First-principles data

Crystal, Symmetry, Case, Theory, Remark, Result
amorphous indium-gallium oxide (1:1 In:Ga), -, "Ga atom (neighbours O at 1.85, 1.86, 1.94 and 2.05 Å; H at 1.80 Å; nearest metal Ga at 2.91 Å; 1.6 Å from the defect) at an O vacancy holding one H (charge +1; as H on metal; the missing O was bonded to 1 In and 2 Ga; nearest metals Ga at 1.6 Å, In at 2.1 Å, Ga at 2.1 Å, In at 3.5 Å and Ga at 3.7 Å)", r2SCAN ΔSCF, "not checked against measurements; a learned potential made the glass; without the cell's charged background, about 0.2 eV higher per unit of positive charge", Ga 2p core-level shift (CLS) from the mean Ga binding energy in the pristine film 0.42 eV
amorphous indium-gallium oxide (1:2 In:Ga), -, "O atom (bonded to 3 In and 1 Ga; 2.80 Å from the defect) at an O vacancy (charge +2; the missing O was bonded to 2 In and 2 Ga; nearest metals In at 2.0 Å, Ga at 2.3 Å, Ga at 2.4 Å, In at 2.5 Å and In at 3.5 Å)", LAK on r2SCAN geometries, such values missed their lab check; a learned potential made the glass, ¹⁷O quadrupole coupling constant (C_Q) 2.28 MHz
cubic zinc-blende ZnO with 41.7% of the cations substituted by Ca, -, "fully relaxed Zn₂₈Ca₂₀O₄₈ supercell, one special quasi-random structure", LDA, the same calculation in HSE06 missed its lab check, calculated bandgap energy (counting any defect levels) 1.89 eV
TaN (tantalum mononitride), "Fm3̄m, #225", "cleavage on the (110) plane, cleavage plane bisecting an atomic layer, N and Ta terminations on the two sides", PBEsol on rescaled r2SCAN geometries, "not checked against measurements; may be of another magnetic state; in r2SCAN the structure is unstable, or nearly so, even before it's strained; may depend on the slab's thickness; the clean faces are a reconstruction, which may need heat to form; the slab may have begun to change phase, so it may depend on the thickness; the slab has begun to turn into another phase", "relaxed cleavage energy (sum over both faces, 1×1 cell) 3.80 J/m2"
elementary step TaI₂* → TaI* + I* on the Al termination of Al₃Ta(110) at 9.3 nm⁻² C precoverage, -, lateral cell area: 1.4 nm², harmonic transition-state theory on RPBE//rev-vdW-DF2, "the surface itself rearranges; the layer rearranges into a lower form than its reference; a pose with a barely broken bond is lower; an adsorbed state may be short-lived; the layer has a lower arrangement that the search missed; counts from the reactant's rearranged layer; the top may be too high, as its layer is in a higher form than the reactant's; the search may have missed a lower arrangement of the layer; may include a further rebuilding of the surface", log10 kf(200 °C) in s⁻¹ 9.1; log10 kf(300 °C) in s⁻¹ 9.7; log10 kf(400 °C) in s⁻¹ 10.0
amorphous Al₂O₃/amorphous In₃GaZn₂O₈ heterostructure, -, "model's 2 O atoms bonded to two Al, one In and one Zn in the amorphous Al2O3 in a stack", PBEsol on HSE06 geometries, atoms' shifts narrowly missed their lab check; one small model of the interface, avg. initial-state O 1s CLS vs. mean BE in the a-Al₂O₃ interior 0.77 eV; minimum initial-state ΔBE(O 1s) vs. mean line in the a-Al₂O₃ interior 0.68 eV; max. initial-state O 1s BE shift (vs. mean BE inside the a-Al₂O₃) 0.87 eV
amorphous gallium-zinc oxide (1:5 Ga:Zn), -, "Zn atom (bonded to 4 O; 3.86 Å from the defect) at interstitial H (charge -1; as H on metal; nearest metals Zn at 1.6 Å, Ga at 1.7 Å, Ga at 3.1 Å, Zn at 3.2 Å and Zn at 3.4 Å)", LAK on r2SCAN geometries, such values missed their lab check; a learned potential made the glass; usually not the lowest form at this charge, ⁶⁷Zn C_Q -28.1 MHz
c-boron nitride, -, "native nitrogen interstitial, net spin moment: 2 μB for charge +1, 1 μB for charge 0", HSE06 + one-dimensional multiphonon theory, "such values missed their lab check badly, and real capture can be far faster", "direct non-radiative multiphonon capture cross-section for holes at 300 K, defect initially in charge state 0 1.9e-17 cm²; direct non-radiative multiphonon capture cross-section for holes at 150 K, defect initially in charge state 0 2.5e-17 cm²; direct non-radiative multiphonon capture cross-section for holes at 450 K, defect initially in charge state 0 1.9e-17 cm²; nonradiative hole capture coefficient at 300 K, direct multiphonon emission, for a centre initially in charge state 0 2.2e-10 cm³/s; Ea(σp) near 300 K, q = 0 before capture 0.00 eV"
amorphous In-Zn oxide (In:Zn = 1:1), -, "O atom (bonded to 4 In; 3.08 Å from the defect) at an O vacancy (charge +2; the missing O was bonded to 4 In; nearest metals In at 2.3 Å, In at 2.5 Å, In at 2.7 Å, In at 2.8 Å and Zn at 3.1 Å)", r2SCAN, "not checked against measurements; a learned potential made the glass; includes a lasting rearrangement of the glass; without the cell's charged background, about 0.2 eV higher per unit of positive charge; with the core hole its sign may differ", "initial-state contribution to the O 1s binding energy shift from the average over O atoms in the defect-free film 0.29 eV; initial-state contribution to the O 1s binding energy shift, referenced to the same atom with no defect present 0.16 eV"
cleavage of the Si–N bond in the silicon nitride model cluster Si(NHSiH₃)(OH)₂-NHSiH₃ by aqueous OH⁻ in the presence of N(CH₃)₄⁺, -, "1 M pre-complexed etchant, +3 explicit H2O, associative route", PBE0-D3(BJ)/SMD//B3LYP-D4, this method missed its lab check; ωB97M-V's Si-N barriers are far below those from measured etch rates, maximum Gibbs energy rise from the reactants or any minimum to a later transition state at 25 °C 60.6 kJ/mol; log10 of the per-bond transition state theory rate in s⁻¹ at 25 °C with 1 M preformed etchant complex 2.2
a-InGaZnO₄, -, "reaction Ga-O + CH3OH → Ga-OCH3 + H-O of one molecule with one Ga-O bond, local geometry of one bond selected for a low transition state: length 1.84 Å, Ga–O–Ga angles involving it 114° and 152°, 4 O nearest neighbours at the attacked Ga, 3 Ga at the leaving O", PBE0-D3(BJ) on r2SCAN+rVV10 geometries, a learned potential made the glass; the attacked bond doesn't fully break, "calculated Eg (supercell, Γ, product state) 3.38 eV"
"bare NiSi(010), in the setting Pnma, whose b is the shortest axis", -, "C atom (bonded to O and Ni, and to Ni of the surface; one of 2 alike) of intact adsorbed Ni(CO)4, coverage 0.89 per nm²", RPBE ΔSCF on r2SCAN+rVV10 geometries, "not checked against measurements; the thin slab distorts; the surface is metastable, as it has a lower form; partly dissociated, with a bond stretched by over 18%; at best metastable, as a reacted form is lower", "C 1s BE shift (adsorbate-free surface WF added, ref. C bound to O and Ni in Ni(CO)₄ gas) -3.23 eV"
pristine Ni(111), -, "ordered monolayer of the amine C10H6F17N (R-NH2 → RNH2*, R = 1H,1H,2H,2H-perfluorodecyl), 2.75 molecules/nm², 1 per cell", BEEF-vdW on rev-vdW-DF2 geometries, not checked against measurements; uncertain by about 0.2 μB, change in slab spin moment due to the molecular overlayer (ferromagnetic state) -0.2 μB per molecule
amorphous In-Ga-Zn oxide (In:Ga:Zn = 4:1:1), -, "O atom (neighbours Ga at 1.83 Å (which has 4 O), In at 2.08 Å (6 O), In at 2.12 Å (5 O); 2.74 Å from the defect) at interstitial H (charge -1; as H on metal; nearest metals Zn at 1.6 Å, In at 2.4 Å, Ga at 2.9 Å, In at 3.0 Å and In at 3.0 Å)", r2SCAN ΔSCF, "not checked against measurements; a learned potential made the glass; usually not the lowest form at this charge; without the cell's charged background, about 0.2 eV higher per unit of positive charge", O 1s core-level shift (CLS) from the mean O binding energy in the pristine film -0.14 eV
amorphous HfO₂/amorphous In₃GaZn₂O₈ heterostructure, -, Hf atom (bonded to 6 O at 2.04 to 2.24 Å and 1 Hf at 3.73 Å; 2.1 Å from the defect's centre; 6.0 Å into the amorphous HfO2 from the other interface) at an O vacancy (charge 0; 4.4 Å into the amorphous HfO2 from the interface) in a stack, HSE06, one small model of the interface, "hafnium partial atomic charge (IAO scheme, ground state) 1.26 e"
single Al atom adsorbed on the Mo(110) surface at a biaxial tensile strain of 1.5%, -, -, transition-state theory on r2SCAN+rVV10, not checked against measurements, hopping rate per path in the easiest direction at 25 °C 15000 s⁻¹; hopping rate per path in the easiest direction at 100 °C 760000 s⁻¹; hopping rate per path in the easiest direction at 250 °C 6.5e+07 s⁻¹; hopping rate per path in the easiest direction at 400 °C 7.7e+08 s⁻¹
a-InGaZnO (In:Ga:Zn = 1:1:4), -, "Ga atom (bonded to 4 O; 3.11 Å from the defect) at an O vacancy with one H 3.0 Å away (charge -1; as H on metal; the missing O was bonded to 1 In and 2 Zn; the metals nearest to the vacant site are In at 1.5 Å, Zn at 1.7 Å, Zn at 2.6 Å, Ga at 3.1 Å and Zn at 3.1 Å)", r2SCAN, "such values missed their lab check; a learned potential made the glass; metals trap two of the electrons, and in HSE06 such forms are almost never as stable as charge +1", NQCC C_Q for Ga-71 22.3 MHz; asymmetry ηQ of the quadrupole coupling tensor 0.19
zinc-blende indium(III) phosphide, "F4̄3m, #216", "phosphorus-site gallium, charge 0, spin 1, about C3v symmetry, nucleus: In with 3 P at 2.54 to 2.57 Å and 1 Ga at 2.69 Å, 2.69 Å from the atom with the most spin, mean of 3 alike", r2SCAN on HSE06 geometries, the ground state is unsure, site spin magnetisation (Voronoi-cell integration) 0.167 electrons
ordered AlSb₀.₁₂₅As₀.₈₇₅, "F4̄3m, #216", "aluminum-site tantalum, ordered alloy, 16e, As×4 at 2.48 Å on average", HSE06, -, lowest thermodynamically stable charge state 0.00 e
Co substituting for Ni at the Σ9 (221)[1-10] symmetric tilt grain boundary in CsCl-type NiAl, -, 1.35 solute atoms per nm², r2SCAN, not checked against measurements; a lower structure may exist; the solute's site lies off the boundary plane, energy of segregation from the same kind of site in bulk NiAl to the most stable site (negative if bound) 0.18 eV
beta-Ga2O3, C2/m, "Mg on Ga's site next to Sn on Ga's site, charge +1, spin 1/2, on the Ga site with 6 O at a mean 2.00 Å and the Ga site with 6 O at a mean 2.00 Å, about C1 symmetry", DD-PBE0 on HSE06 geometries, -, total spin-up minus spin-down population of the Ga atoms -0.01 electrons; total spin-up minus spin-down population of the Mg atoms 0.00 electrons; total spin-up minus spin-down population of the O atoms 1.02 electrons; total spin-up minus spin-down population of the Sn atoms 0.00 electrons
a parallel bilayer of CdI2 sliding from AbC AbC to AbC BcA stacking, -, "sites lettered from the bottom, anions in capitals", rev-vdW-DF2, not checked against measurements; sensitive to the choice of valence shells, interlayer binding energy per unit area in AbC AbC stacking 12.88 meV/Å²; ΔE_slide out of AbC AbC stacking 19.08 meV per unit cell; sliding barrier per area out of AbC AbC stacking 1.223 meV/Å²; Eb for sliding from AbC BcA stacking 14.57 meV per unit cell; peak interlayer shear stress out of AbC AbC stacking 236 MPa
antipolar orthorhombic (Pbca) HfO2 with Mg on 6.25% of the cation sites and compensating vacancies on 3.12% of the O sites, -, "clamped to the polar phase's (111) plane at -2% biaxial strain, in its own lowest orientation, one quasi-random Hf30Mg2O62 cell", r2SCAN+rVV10, -, volume per cation site 32.28 Å3; average biaxial film stress σf (compressive negative) -5.6 GPa
Si dangling bond back-bonded to three C atoms near the SiO₂/4H-SiC(112̄0) interface, -, "0.8 Å into the 4H-SiC from interface 1, total charge 0, reaction: Si-H + H2O → Si-OH + H2", HISS + transition-state theory with a kT/h prefactor, "one path at one site in one model; more than one step, with one saddle converged; the products have a lower arrangement; not checked against measurements", zero-point-corrected log10 of the reverse reaction rate in s⁻¹ at 125 °C 7.4; zero-point-corrected log10 of the reverse reaction rate in s⁻¹ at 400 °C 9.9